SCAN gives CaBi₂SnO₆ in R-3, No. 148 (+0.75% biaxial strain in the (0001) plane) (remark: doubtful) a hole eff. mass (directional harmonic avg.) of 3.734 m_0.